{"compound": "Ni4IrZn3", "space_group": "Pmma", "method": "r2SCAN", "bandwidth of hyperbolic dispersion [eV]": 0.00, "average interband ε₂ between 800 and 2500 nm": 65}
{"compound": "TaV3Mo8", "space_group": "Cmmm", "method": "r2SCAN", "bandwidth of hyperbolic dispersion [eV]": 0.00, "average interband ε₂ between 800 and 2500 nm": 46}
{"compound": "Ba3Mg", "space_group": "P4/mmm, #123", "method": "r2SCAN", "bandwidth of hyperbolic dispersion [eV]": 0.00, "average interband ε₂ between 800 and 2500 nm": 22}
{"compound": "Y2NiSb4", "space_group": "P-4m2, #115", "method": "r²SCAN+rVV10", "bandwidth of hyperbolic dispersion [eV]": 0.15, "average interband ε₂ between 800 and 2500 nm": 35}